[r2SCAN meta-GGA] WPt2Cu (space group P4/mmm), (110) facet, 5.9 Å film: vacuum work function = 4.98 eV